Computed values

Crystal & Symmetry & Case & Theory & Remark & Result \\
\hline
CaSiGe(11-20) slab & R3m & 9.7 Å film & r²SCAN+D3(BJ) & - & electron affinity χ 3.15 eV \\
indium(III) phosphide & - & neutral P-site vacancy (V(P)), 32-atom cell, In-rich & AM05 & doubtful: it includes the strain energy of another functional's geometry & E_f 2.41 eV \\